Computed values

PBEsol gives diffusion of the Si self-interstitial in bulk B20 CoSi (remark: the same calculation in r2SCAN missed its lab check; the defect's lowest form includes an antisite, and might come apart) a migration barrier of 0.77 eV.
RPBE on r2SCAN geometries gives In diffusing by the vacancy mechanism in Ti2CN in No. 141 (alloy with ordered site occupancy, diffusing atom at a Ti lattice site, forming a pair with a missing Ti atom) (remark: not checked against measurements; activation energies built on it missed their lab check) a migration barrier (in all three dimensions) of 3.95 eV and a top of the highest hop in which the guest moves (above the lowest guest-vacancy pair) of 1.80 eV.
optB86b-vdW on r2SCAN geometries gives Os diffusing interstitially in V2AlC in No. 194 (remark: not checked against measurements) a migration barrier (within the (001) plane) of 0.63 eV, a upper bound on the migration barrier (in all three dimensions) of 5.86 eV and a solution energy at the highest saddle (against bulk Os) of 3.90 eV.
PBEsol on r2SCAN geometries gives Ge diffusing interstitially in Ta4N5 in No. 87 (remark: not checked against measurements; a lower path may be missing) a migration barrier (along [001]) of 3.99 eV, a upper bound on the migration barrier (in all three dimensions) of 5.07 eV and a solution energy at the highest saddle (against bulk Ge) of 8.29 eV.